Relaxed structures from a DFT study of interstitial O near the interface of SiO2 on the polar faces of 4H-SiC

They can include metastable forms and reference structures, such as a clean host or a free molecule. Learned potentials proposed many of the starting structures, and made any amorphous part.

A periodic cell (C91H8O64Si120, charge -1, net moment 1 μB), relaxed in r2SCAN:
283
Lattice="11.0972 0 0 -0.4268 11.089 0 -0.8096 0.6209 25.9901" pbc="T T T"
C 7.995 1.03 0.749
C 4.952 1.631 0.676
C 1.001 5.283 0.741
C 6.208 6.822 0.657
C 3.205 7.58 0.678
C 8.302 9.039 0.692
C 10.893 0.103 0.771
C 1.93 2.359 0.796
C 10.053 3.039 0.803
C 7.07 3.877 0.778
C 9.22 6.058 0.809
C 0.22 8.277 0.809
C 5.336 9.792 0.791
C 2.359 10.531 0.77
C 4.083 4.586 0.985
Si 2.776 5.842 1.233
Si 6.622 2.167 1.346
Si 3.653 2.847 1.345
Si 5.797 5.118 1.335
Si 7.885 7.314 1.325
Si 4.906 8.047 1.308
Si 1.949 8.787 1.341
Si 7.056 10.31 1.277
Si 1.506 0.633 1.382
Si 0.646 3.563 1.394
Si 8.774 4.308 1.388
Si -0.189 6.574 1.434
Si 10.017 9.489 1.368
Si 4.066 11.018 1.359
Si 9.67 1.35 1.501
C 6.624 2.137 3.243
C 5.781 5.102 3.246
C 2.755 5.831 3.202
C 7.905 7.308 3.226
C 4.914 8.045 3.217
C 1.93 8.786 3.247
C 7.059 10.298 3.202
C 1.499 0.646 3.274
C 9.632 1.373 3.34
C 3.64 2.851 3.255
C 0.65 3.591 3.28
C 8.766 4.343 3.269
C -0.198 6.558 3.296
C 10.026 9.507 3.26
C 4.064 11.014 3.252
Si 4.474 6.324 3.838
Si 6.617 8.552 3.832
Si 6.196 0.413 3.864
Si 3.21 1.14 3.892
Si 0.241 1.876 3.925
Si 8.327 2.619 3.891
Si 5.342 3.371 3.865
Si 2.365 4.107 3.858
Si 10.475 4.829 3.894
Si 7.477 5.587 3.87
Si 1.516 7.062 3.877
Si 9.606 7.792 3.882
Si 3.638 9.28 3.86
Si 0.647 10.006 3.881
Si 8.752 10.735 3.898
C 4.478 6.328 5.748
C 6.615 8.55 5.742
C 6.193 0.404 5.764
C 3.205 1.144 5.791
C 0.225 1.881 5.805
C 8.321 2.619 5.778
C 5.341 3.366 5.768
C 2.364 4.107 5.767
C 10.467 4.836 5.78
C 7.474 5.587 5.764
C 1.508 7.063 5.773
C 9.605 7.795 5.774
C 3.632 9.284 5.767
C 0.641 10.014 5.783
C 8.746 10.741 5.785
Si 1.501 0.649 6.414
Si 9.601 1.381 6.388
Si 6.611 2.123 6.386
Si 3.636 2.872 6.398
Si 0.66 3.613 6.391
Si 8.753 4.349 6.38
Si 5.757 5.099 6.369
Si 2.783 5.832 6.392
Si -0.199 6.567 6.379
Si 7.889 7.317 6.37
Si 4.909 8.052 6.375
Si 1.928 8.786 6.395
Si 10.031 9.518 6.401
Si 7.037 10.263 6.397
Si 4.061 11.004 6.4
C 1.495 0.657 8.305
C 9.594 1.379 8.266
C 6.602 2.115 8.272
C 3.634 2.871 8.298
C 0.659 3.616 8.27
C 8.748 4.346 8.261
C 5.748 5.102 8.256
C 2.777 5.833 8.292
C -0.199 6.573 8.258
C 7.88 7.324 8.251
C 4.908 8.055 8.275
C 1.924 8.79 8.289
C 10.028 9.524 8.291
C 7.033 10.269 8.297
C 4.056 11.006 8.3
Si 7.009 3.847 8.848
Si 9.177 6.104 8.837
Si 7.892 0.906 8.924
Si 4.903 1.637 8.945
Si 1.927 2.389 8.927
Si 10.052 3.095 8.856
Si 4.054 4.598 8.919
Si 1.067 5.338 8.912
Si 6.181 6.822 8.898
Si 3.207 7.561 8.917
Si 0.215 8.292 8.908
Si 8.314 9.036 8.913
Si 5.328 9.773 8.931
Si 2.35 10.513 8.924
Si -0.649 11.255 8.916
C 10.057 3.085 10.716
C 6.995 3.839 10.702
C 9.171 6.111 10.688
C 7.89 0.914 10.838
C 1.92 2.399 10.831
C 4.054 4.6 10.824
C 1.06 5.336 10.819
C 6.177 6.823 10.801
C 3.207 7.569 10.819
C 0.206 8.289 10.802
C 8.307 9.037 10.811
C 5.323 9.776 10.839
C 2.341 10.517 10.815
C -0.657 11.265 10.81
C 4.897 1.636 10.875
Si 8.742 4.346 11.114
Si 1.484 0.667 11.415
Si 0.61 3.611 11.443
Si 5.782 5.085 11.402
Si 2.779 5.844 11.431
Si -0.248 6.554 11.405
Si 7.893 7.292 11.404
Si 1.909 8.794 11.427
Si 10.024 9.534 11.41
Si 9.597 1.417 11.461
Si 6.617 2.155 11.465
Si 3.618 2.887 11.49
Si 4.91 8.055 11.474
Si 7.031 10.272 11.453
Si 4.034 10.987 11.494
C 8.743 4.331 12.839
C 1.483 0.669 13.272
C 5.822 5.076 13.289
C 2.796 5.862 13.313
C -0.28 6.527 13.311
C 7.907 7.265 13.304
C 1.884 8.79 13.305
C 10.022 9.551 13.281
C 7.026 10.274 13.342
C 9.59 1.446 13.44
C 6.625 2.171 13.406
C 3.596 2.906 13.441
C 0.569 3.613 13.381
C 4.919 8.051 13.423
C 4.024 10.971 13.423
Si 7.645 5.431 13.818
Si 8.364 2.872 13.898
Si 2.266 4.188 13.947
Si 10.207 4.783 13.855
Si 4.55 6.293 13.924
Si 1.434 7.059 13.886
Si 9.601 7.809 13.871
Si 0.622 10.039 13.897
Si 8.734 10.772 13.943
Si 6.174 0.42 13.985
Si 3.165 1.141 13.97
Si 0.233 1.87 13.99
Si 5.347 3.41 13.977
Si 6.662 8.521 13.975
Si 3.554 9.205 14.064
C 8.736 4.398 15.164
H 1.29 7.125 15.332
O 2.034 4.518 15.524
O 9.531 7.949 15.505
O 0.668 10.213 15.544
O 6.067 0.419 15.601
O 2.949 1.028 15.603
O 5.464 3.631 15.614
O 4.733 6.164 15.562
O 6.974 8.563 15.61
O 8.731 10.519 15.575
O 0.428 1.665 15.653
O 3.304 8.918 15.686
Si 8.47 9.011 16.146
Si 1.521 0.549 16.233
H 8.723 4.44 16.25
Si 5.109 4.915 16.54
Si 2.311 5.121 16.986
H 10.343 1.77 17.052
O 2.352 6.736 17.127
Si 6.163 0.766 17.164
Si 3 8.238 17.153
O 7.389 1.795 17.359
O 3.779 4.583 17.404
O 4.819 1.516 17.683
O 6.19 5.295 17.672
O 8.693 8.981 17.717
O 1.191 11.505 17.835
O 9.958 1.537 17.908
O 1.238 4.344 17.907
O 4.434 8.202 17.886
O 5.961 10.433 17.921
O 1.99 9.099 18.084
Si 8.576 2.188 18.385
O 8.694 3.815 18.473
O 8.866 6.52 18.716
Si 5.484 9.099 18.718
Si 8.309 8.026 18.96
Si 1.418 10.335 18.971
Si 4.438 2.252 19.081
O 6.698 8.093 19.065
O 2.858 2.578 19.153
Si 1.662 3.645 19.311
Si 5.807 5.066 19.275
O 5.33 3.535 19.412
Si 8.65 5.094 19.473
O -0.006 10.06 19.671
O 8.167 1.546 19.811
H 4.804 6.006 19.759
O 0.39 2.944 20.018
O 7.176 5.193 20.135
O 4.821 9.598 20.096
O 4.876 1.206 20.216
O 2.124 4.916 20.194
O 2.455 10.672 20.193
O 8.95 8.655 20.28
O 9.779 4.893 20.604
Si 4.002 10.839 20.726
Si 10.016 9.731 20.842
Si -0.489 3.633 21.214
Si 8.663 1.257 21.32
O 9.197 11.039 21.337
Si 1.75 5.349 21.701
O 1.095 6.824 21.709
O 9.571 2.536 21.765
O -0.337 9.021 22.074
O 7.328 1.093 22.24
O 0.612 4.273 22.244
O 4.465 10.902 22.277
O 3.181 5.313 22.428
Si 0.163 7.649 22.76
Si 6.023 0.639 23.129
O 9.973 6.711 23.149
O 5.259 1.882 23.842
Si 3.719 5.434 23.951
O 8.867 4.439 24.108
O 5.248 6.043 24.067
O 1.003 7.993 24.062
O 9.86 2.056 24.341
O 6.769 8.334 24.255
O 4.125 8.366 24.265
O 8.715 10.458 24.321
O 6.15 10.782 24.313
O 0.063 11.217 24.349
O 2.724 1.46 24.361
O 2.387 9.904 24.423
O 3.745 3.908 24.479
Si 9.618 5.864 24.471
O 2.71 6.41 24.724
Si 5.417 7.535 24.747
Si 4.015 2.348 24.783
Si 2.513 8.213 24.754
Si 7.316 9.772 24.821
Si 1.59 11.177 24.899
Si 9.71 11.639 24.894
Si 8.857 3.113 25.065
O 7.519 2.115 25.341
O -0.08 5.65 25.301
O 8.564 6.744 25.346
H 1.088 3 25.688
H 6.262 4.517 25.671
H -0.588 8.845 25.703
H 4.466 10.405 25.688

A periodic cell (C91H8O64Si120, charge +2), relaxed in r2SCAN:
283
Lattice="11.0972 0 0 -0.4268 11.089 0 -0.8096 0.6209 25.9901" pbc="T T T"
C 4.925 1.672 0.637
C 3.169 7.623 0.639
C 7.965 1.062 0.726
C 4.005 4.677 0.737
C 6.175 6.854 0.667
C 8.286 9.045 0.702
C 10.857 0.124 0.768
C 1.882 2.394 0.772
C 10.014 3.063 0.792
C 7.024 3.91 0.777
C 0.965 5.308 0.752
C 9.2 6.072 0.795
C 0.194 8.303 0.806
C 5.308 9.829 0.773
C 2.326 10.576 0.757
Si 6.586 2.196 1.344
Si 3.606 2.894 1.294
Si 5.751 5.16 1.339
Si 2.713 5.918 1.316
Si 7.856 7.346 1.346
Si 4.883 8.092 1.316
Si 1.909 8.841 1.346
Si 7.033 10.34 1.264
Si 1.461 0.671 1.382
Si 0.597 3.586 1.403
Si 8.735 4.328 1.39
Si 9.985 9.52 1.383
Si 4.037 11.065 1.351
Si 9.634 1.377 1.5
Si -0.226 6.622 1.462
C 6.594 2.166 3.235
C 3.615 2.908 3.204
C 5.729 5.129 3.226
C 2.727 5.876 3.214
C 7.878 7.33 3.23
C 4.882 8.081 3.21
C 1.905 8.822 3.24
C 7.036 10.326 3.189
C 4.038 11.053 3.238
C 1.471 0.683 3.267
C 9.602 1.401 3.335
C 0.617 3.623 3.279
C 8.734 4.372 3.264
C -0.224 6.589 3.305
C 10.003 9.535 3.265
Si 6.59 8.589 3.838
Si 6.17 0.444 3.865
Si 3.183 1.187 3.877
Si 0.209 1.907 3.932
Si 8.296 2.647 3.895
Si 5.309 3.399 3.862
Si 2.331 4.139 3.86
Si 10.44 4.858 3.905
Si 7.44 5.611 3.872
Si 4.449 6.365 3.856
Si 1.483 7.109 3.9
Si 9.574 7.827 3.902
Si 3.609 9.324 3.867
Si 0.62 10.046 3.891
Si 8.724 10.767 3.905
C 6.591 8.577 5.739
C 6.171 0.428 5.76
C 3.185 1.179 5.775
C 0.201 1.908 5.806
C 8.297 2.644 5.777
C 5.315 3.391 5.759
C 2.342 4.135 5.762
C 10.442 4.863 5.782
C 7.445 5.609 5.759
C 4.455 6.357 5.751
C 1.486 7.094 5.779
C 9.582 7.821 5.781
C 3.61 9.314 5.764
C 0.621 10.043 5.785
C 8.724 10.766 5.786
Si 1.483 0.678 6.42
Si 9.58 1.406 6.399
Si 6.588 2.146 6.392
Si 3.615 2.899 6.405
Si 0.637 3.638 6.401
Si 8.728 4.371 6.388
Si 5.733 5.121 6.379
Si 2.761 5.856 6.404
Si -0.221 6.591 6.394
Si 7.865 7.339 6.379
Si 4.888 8.08 6.387
Si 1.909 8.815 6.41
Si 10.012 9.545 6.414
Si 7.017 10.288 6.407
Si 4.04 11.034 6.404
C 1.479 0.681 8.306
C 9.576 1.401 8.271
C 6.582 2.136 8.273
C 3.615 2.895 8.3
C 0.642 3.639 8.276
C 8.729 4.369 8.263
C 5.728 5.123 8.258
C 2.759 5.855 8.296
C -0.216 6.594 8.265
C 7.861 7.345 8.252
C 4.889 8.078 8.278
C 1.908 8.813 8.295
C 10.011 9.547 8.296
C 7.015 10.29 8.298
C 4.037 11.031 8.299
Si 9.162 6.124 8.849
Si 7.876 0.925 8.937
Si 1.912 2.409 8.943
Si 10.037 3.115 8.871
Si 6.993 3.865 8.858
Si 4.037 4.616 8.935
Si 1.053 5.357 8.93
Si 6.166 6.841 8.91
Si 3.193 7.58 8.934
Si 0.2 8.312 8.923
Si 8.299 9.056 8.924
Si 5.312 9.793 8.943
Si 2.336 10.534 8.936
Si -0.661 11.276 8.93
Si 4.887 1.658 8.959
C 10.048 3.1 10.73
C 6.982 3.856 10.706
C 9.159 6.129 10.694
C 7.878 0.93 10.845
C 1.907 2.418 10.841
C 4.04 4.618 10.834
C 1.05 5.353 10.831
C 6.165 6.839 10.804
C 3.195 7.583 10.831
C 0.193 8.305 10.809
C 8.295 9.053 10.815
C 5.311 9.793 10.844
C 2.328 10.535 10.82
C -0.669 11.284 10.817
C 4.883 1.656 10.881
Si 8.721 4.37 11.129
Si 1.469 0.687 11.435
Si 5.767 5.105 11.418
Si -0.262 6.572 11.425
Si 7.877 7.312 11.42
Si 1.895 8.812 11.445
Si 10.009 9.554 11.428
Si 9.582 1.435 11.488
Si 6.603 2.174 11.482
Si 3.602 2.909 11.517
Si 0.597 3.632 11.474
Si 2.764 5.861 11.463
Si 4.899 8.073 11.494
Si 7.018 10.29 11.471
Si 4.019 11.007 11.509
C 8.746 4.333 12.851
C 1.479 0.68 13.284
C 5.821 5.082 13.294
C 2.791 5.87 13.347
C -0.284 6.537 13.322
C 7.905 7.271 13.311
C 1.88 8.8 13.313
C 10.017 9.561 13.291
C 6.62 2.18 13.411
C 0.565 3.625 13.405
C 4.921 8.059 13.429
C 7.024 10.281 13.351
C 4.02 10.981 13.425
C 9.586 1.454 13.456
C 3.589 2.92 13.46
Si 7.637 5.443 13.836
Si 8.354 2.883 13.921
Si 10.198 4.797 13.881
Si 1.424 7.075 13.917
Si 9.596 7.821 13.889
Si 0.617 10.051 13.916
Si 6.168 0.429 13.997
Si 3.162 1.152 13.991
Si 0.228 1.88 14.021
Si 5.343 3.418 13.996
Si 2.255 4.2 14.005
Si 4.55 6.304 13.95
Si 6.661 8.532 14.001
Si 8.728 10.78 13.971
Si 3.552 9.217 14.075
C 8.72 4.415 15.177
H 1.271 7.145 15.361
O 9.536 7.953 15.515
O 6.064 0.417 15.604
O 2.954 1.033 15.618
O 5.481 3.631 15.623
O 2.006 4.505 15.587
O 4.762 6.163 15.576
O 6.987 8.564 15.626
O 0.669 10.219 15.555
O 8.732 10.521 15.596
O 0.435 1.669 15.673
O 3.312 8.922 15.681
Si 8.482 9.012 16.179
Si 1.529 0.549 16.256
H 8.701 4.457 16.263
Si 5.138 4.915 16.561
Si 2.339 5.121 17.045
H 10.398 1.767 17.112
O 2.385 6.737 17.123
Si 6.222 0.728 17.173
Si 3.052 8.226 17.151
O 7.444 1.767 17.332
O 3.813 4.575 17.42
O 4.881 1.44 17.743
O 6.228 5.279 17.685
O 8.741 8.964 17.744
O 4.517 8.156 17.819
O 1.206 11.492 17.85
O 6.068 10.382 17.882
O 10.004 1.512 17.957
O 1.319 4.406 18.068
O 2.067 9.098 18.091
Si 8.605 2.16 18.39
O 8.724 3.785 18.475
O 8.923 6.486 18.718
Si 5.555 9.052 18.666
Si 8.372 7.989 18.981
Si 1.455 10.315 18.971
Si 4.502 2.204 19.125
O 6.759 8.059 19.082
O 2.92 2.529 19.164
Si 5.852 5.035 19.288
O 5.392 3.496 19.424
Si 1.762 3.612 19.417
Si 8.689 5.065 19.474
O 0.037 10.011 19.669
O 8.166 1.51 19.807
H 4.838 5.96 19.781
O 4.828 9.56 20.002
O 0.468 2.921 20.1
O 7.219 5.175 20.145
O 2.475 10.653 20.204
O 4.911 1.176 20.296
O 9.031 8.585 20.319
O 2.316 4.764 20.423
O 9.805 4.85 20.618
Si 4.032 10.771 20.688
Si 10.071 9.704 20.845
Si -0.481 3.594 21.243
Si 8.682 1.204 21.3
O 9.236 11.002 21.329
O 0.991 6.78 21.566
O 9.57 2.49 21.772
Si 1.698 5.339 21.788
O -0.249 9.065 22.124
O 7.359 0.977 22.236
O 4.519 10.696 22.237
O 0.562 4.269 22.329
Si 0.223 7.643 22.695
O 2.947 5.597 22.772
Si 5.635 11.537 23.071
O 10.017 6.783 23.19
O 5.25 1.555 23.896
Si 3.857 5.246 24.023
O 1.245 7.81 23.953
O 4.16 3.703 24.099
O 8.875 4.48 24.114
O 5.292 6.016 24.108
O 9.796 2.055 24.338
O 3.987 8.165 24.27
O 6.753 8.257 24.286
O 8.736 10.396 24.342
O 6.177 10.649 24.302
O 0.021 11.248 24.339
O 2.644 1.576 24.363
O 2.377 10.065 24.359
Si 9.627 5.898 24.462
Si 4.08 2.242 24.725
Si 5.389 7.504 24.769
Si 2.47 8.495 24.751
Si 7.345 9.694 24.829
Si 1.524 11.306 24.894
Si 9.658 11.643 24.886
Si 8.817 3.137 25.048
O 7.461 2.157 25.331
O 2.94 5.597 25.33
O -0.073 5.747 25.331
O 8.59 6.785 25.366
H 1.013 3.034 25.665
H 6.235 4.533 25.671
H -0.642 8.87 25.7
H 4.472 10.462 25.669

A periodic cell (C91H8O64Si120, charge +1, net moment 1 μB), relaxed in r2SCAN:
283
Lattice="11.0972 0 0 -0.4268 11.089 0 -0.8096 0.6209 25.9901" pbc="T T T"
C 4.928 1.669 0.64
C 3.171 7.619 0.645
C 7.966 1.058 0.734
C 4.012 4.675 0.748
C 6.175 6.852 0.671
C 8.287 9.041 0.706
C 10.86 0.122 0.772
C 1.886 2.391 0.776
C 10.018 3.062 0.798
C 7.03 3.908 0.781
C 0.97 5.309 0.762
C 9.198 6.073 0.807
C 0.195 8.299 0.81
C 5.311 9.824 0.777
C 2.329 10.571 0.762
Si 6.593 2.193 1.347
Si 3.611 2.891 1.297
Si 5.755 5.153 1.342
Si 2.716 5.907 1.319
Si 7.859 7.337 1.349
Si 4.885 8.087 1.32
Si 1.909 8.834 1.35
Si 7.037 10.335 1.269
Si 1.465 0.668 1.386
Si 0.604 3.586 1.405
Si 8.74 4.327 1.395
Si 9.989 9.514 1.386
Si 4.041 11.059 1.356
Si 9.637 1.375 1.503
Si -0.224 6.611 1.462
C 6.596 2.163 3.239
C 3.617 2.905 3.207
C 5.732 5.126 3.23
C 2.729 5.874 3.219
C 7.878 7.328 3.234
C 4.884 8.078 3.214
C 1.906 8.818 3.244
C 7.037 10.323 3.193
C 4.04 11.05 3.241
C 1.472 0.679 3.27
C 9.604 1.398 3.338
C 0.62 3.62 3.282
C 8.736 4.369 3.269
C -0.223 6.587 3.308
C 10.004 9.532 3.267
Si 6.592 8.584 3.841
Si 6.173 0.441 3.867
Si 3.186 1.183 3.88
Si 0.212 1.904 3.934
Si 8.299 2.644 3.898
Si 5.312 3.396 3.865
Si 2.334 4.136 3.862
Si 10.443 4.855 3.908
Si 7.443 5.608 3.875
Si 4.45 6.36 3.858
Si 1.484 7.103 3.902
Si 9.577 7.821 3.903
Si 3.611 9.319 3.869
Si 0.621 10.041 3.893
Si 8.727 10.763 3.907
C 6.592 8.575 5.742
C 6.172 0.426 5.762
C 3.186 1.177 5.778
C 0.202 1.905 5.808
C 8.299 2.641 5.779
C 5.316 3.389 5.761
C 2.343 4.133 5.764
C 10.444 4.86 5.785
C 7.447 5.607 5.762
C 4.457 6.355 5.753
C 1.486 7.091 5.782
C 9.582 7.819 5.783
C 3.611 9.312 5.767
C 0.622 10.04 5.787
C 8.725 10.764 5.788
Si 1.483 0.676 6.421
Si 9.58 1.404 6.4
Si 6.589 2.145 6.394
Si 3.616 2.897 6.407
Si 0.638 3.636 6.402
Si 8.729 4.369 6.39
Si 5.734 5.119 6.381
Si 2.762 5.855 6.406
Si -0.221 6.589 6.396
Si 7.865 7.337 6.381
Si 4.889 8.078 6.389
Si 1.909 8.813 6.411
Si 10.012 9.542 6.415
Si 7.018 10.286 6.408
Si 4.041 11.032 6.405
C 1.479 0.679 8.307
C 9.577 1.399 8.272
C 6.584 2.134 8.274
C 3.616 2.893 8.302
C 0.642 3.637 8.276
C 8.73 4.366 8.264
C 5.729 5.121 8.26
C 2.76 5.853 8.298
C -0.216 6.592 8.266
C 7.862 7.343 8.255
C 4.889 8.075 8.28
C 1.908 8.81 8.296
C 10.012 9.545 8.297
C 7.016 10.288 8.3
C 4.037 11.028 8.3
Si 9.161 6.122 8.85
Si 7.876 0.924 8.936
Si 1.911 2.408 8.942
Si 10.038 3.113 8.87
Si 6.993 3.864 8.859
Si 4.037 4.615 8.935
Si 1.052 5.355 8.93
Si 6.165 6.84 8.911
Si 3.192 7.578 8.934
Si 0.2 8.31 8.922
Si 8.298 9.054 8.924
Si 5.312 9.792 8.943
Si 2.335 10.533 8.936
Si -0.662 11.274 8.929
Si 4.887 1.657 8.958
C 10.047 3.099 10.728
C 6.983 3.854 10.707
C 9.16 6.127 10.696
C 7.878 0.929 10.845
C 1.908 2.416 10.841
C 4.04 4.616 10.835
C 1.05 5.351 10.832
C 6.166 6.837 10.806
C 3.195 7.581 10.832
C 0.193 8.303 10.81
C 8.296 9.052 10.816
C 5.311 9.791 10.845
C 2.328 10.533 10.821
C -0.669 11.282 10.818
C 4.883 1.654 10.881
Si 8.727 4.364 11.128
Si 1.471 0.684 11.432
Si 5.769 5.101 11.416
Si -0.26 6.569 11.422
Si 7.88 7.308 11.418
Si 1.896 8.809 11.442
Si 10.011 9.551 11.424
Si 9.584 1.432 11.481
Si 6.605 2.171 11.478
Si 3.604 2.905 11.512
Si 0.599 3.628 11.469
Si 2.765 5.858 11.459
Si 4.9 8.07 11.49
Si 7.02 10.286 11.467
Si 4.021 11.004 11.505
C 8.74 4.339 12.851
C 1.477 0.68 13.284
C 5.817 5.083 13.295
C 2.788 5.869 13.346
C -0.286 6.537 13.321
C 7.902 7.273 13.312
C 1.879 8.8 13.313
C 10.016 9.561 13.291
C 6.619 2.18 13.41
C 0.563 3.625 13.405
C 4.919 8.059 13.43
C 7.022 10.281 13.351
C 4.019 10.982 13.424
C 9.584 1.455 13.455
C 3.587 2.919 13.459
Si 7.637 5.441 13.832
Si 8.355 2.883 13.914
Si 10.198 4.795 13.875
Si 4.549 6.302 13.944
Si 1.424 7.073 13.91
Si 9.596 7.82 13.883
Si 0.617 10.049 13.911
Si 6.169 0.428 13.99
Si 3.161 1.151 13.986
Si 0.228 1.878 14.014
Si 5.342 3.417 13.989
Si 2.255 4.197 13.998
Si 6.661 8.53 13.995
Si 8.728 10.78 13.963
Si 3.552 9.216 14.067
C 8.722 4.411 15.176
H 1.272 7.143 15.356
O 9.536 7.953 15.513
O 6.065 0.419 15.602
O 2.954 1.033 15.616
O 5.477 3.627 15.621
O 2.012 4.502 15.585
O 4.757 6.163 15.575
O 6.986 8.566 15.626
O 0.67 10.216 15.553
O 8.731 10.522 15.594
O 0.432 1.666 15.672
O 3.314 8.926 15.68
Si 1.528 0.547 16.248
Si 8.482 9.012 16.171
H 8.706 4.453 16.262
Si 5.138 4.913 16.553
Si 2.343 5.122 17.039
H 10.385 1.744 17.089
O 2.388 6.737 17.125
Si 3.054 8.227 17.144
Si 6.218 0.73 17.167
O 7.436 1.774 17.339
O 3.816 4.577 17.423
O 4.876 1.437 17.742
O 6.229 5.277 17.68
O 8.74 8.964 17.738
O 4.517 8.157 17.818
O 1.205 11.489 17.846
O 10 1.51 17.946
O 6.068 10.385 17.882
O 1.322 4.412 18.067
O 2.071 9.095 18.091
Si 8.606 2.159 18.388
O 8.727 3.783 18.483
O 8.922 6.485 18.72
Si 5.556 9.054 18.662
Si 8.373 7.992 18.976
Si 1.458 10.315 18.966
Si 4.5 2.204 19.122
O 6.76 8.063 19.081
O 2.918 2.531 19.164
Si 5.85 5.034 19.28
O 5.391 3.495 19.422
Si 1.762 3.617 19.415
Si 8.688 5.065 19.476
O 0.042 10.009 19.671
O 8.174 1.504 19.806
H 4.838 5.96 19.775
O 4.83 9.562 19.999
O 0.465 2.928 20.095
O 7.215 5.175 20.142
O 2.478 10.654 20.201
O 4.91 1.179 20.295
O 9.033 8.587 20.313
O 2.317 4.765 20.425
O 9.801 4.853 20.624
Si 4.034 10.774 20.688
Si 10.076 9.7 20.846
Si -0.481 3.596 21.244
Si 8.686 1.2 21.301
O 9.241 10.999 21.329
O 0.991 6.775 21.572
O 9.573 2.488 21.77
Si 1.702 5.337 21.794
O -0.249 9.057 22.124
O 7.361 0.975 22.232
O 4.524 10.697 22.235
O 0.566 4.264 22.328
Si 0.221 7.636 22.706
O 2.951 5.593 22.776
Si 5.638 11.538 23.076
O 10.017 6.777 23.197
O 5.251 1.558 23.891
Si 3.857 5.245 24.033
O 1.247 7.806 23.957
O 4.157 3.701 24.101
O 8.879 4.475 24.115
O 5.293 6.015 24.109
O 9.799 2.053 24.34
O 3.986 8.161 24.272
O 6.747 8.261 24.285
O 8.737 10.397 24.344
O 6.182 10.652 24.303
O 0.022 11.248 24.342
O 2.65 1.568 24.364
O 2.374 10.059 24.361
Si 9.629 5.894 24.477
Si 4.082 2.24 24.733
Si 5.389 7.502 24.777
Si 2.471 8.49 24.762
Si 7.346 9.693 24.837
Si 1.526 11.302 24.903
Si 9.66 11.642 24.895
Si 8.821 3.136 25.055
O 7.466 2.155 25.333
O 2.941 5.601 25.334
O -0.068 5.727 25.33
O 8.583 6.779 25.365
H 1.016 3.031 25.67
H 6.241 4.532 25.676
H -0.641 8.867 25.704
H 4.474 10.458 25.674
